Simulation summary

Y2MgZrO6 [P2_1/c]; DFT (r2SCAN); field gradient Vzz (Y) -9.15 ×10²¹ V/m²; field gradient's asymmetry (Y) 0.85; field gradient Vzz (Mg) 0.97 ×10²¹ V/m²; field gradient's asymmetry (Mg) 0.22; quadrupole coupling size (Mg) 4.67 MHz; highest NQR line (Mg) 1.39 MHz